NaLi2Sc3N3Cl3 (No. 8)
functional: HSEsol
theoretical lowest direct band-gap energy E_dir: 4.808 eV

PbFBr (P4/nmm), Te substituting for Br, 1 in 8
functional: PBE
remark: doubtful: it includes the strain energy of another functional's geometry
ΔE_sub: 2.6 eV

ordered In0.5Al1.5O3 (No. 8)
functional: SevenNet-0 (machine-learned potential)
elastic-constant Debye temperature TD: 584.2 K

GaAl2Sb3 (No. 156)
functional: PET-MAD-S 1.6 (machine-learned potential)
volume: 29 Å^3/atom

IrRh (No. 47)
functional: PET-OMAD-S (machine-learned potential)
enthalpy of formation: 0.0 eV/atom

CoNiGeSi(010) surface (No. 31), 16.0 Å film
functional: AM05
remark: doubtful: it includes the strain energy of another functional's geometry
surface energy σ: 2.5 J/m²

Tl3Al3Se5Te (No. 8)
functional: r²SCAN+D4
enthalpy of formation: -0.6 eV/atom

SnSi4Ge2C3 (No. 44)
functional: PET-OMAD-S (machine-learned potential)
enthalpy of formation: 0.3 eV/atom